Simulation summary

Q: What does GGA-PBE give for Ag5CuGaSn in Pmm2?
A: The a-axis lattice constant is 4.678 angstrom, the cell length b is 5.956 angstrom, the c-axis length is 5.088 angstrom, the theoretical density is 9.270 g/cc, the ⟨dNN⟩ is 2.841 angstrom and the minimum first-shell distance around Ga is 2.813 angstrom.

Task: estimate the r2SCANh result for ordered Hg0.5Zn0.5Se in R3m, rhombohedral.
Answer: calculated band gap 0.79 eV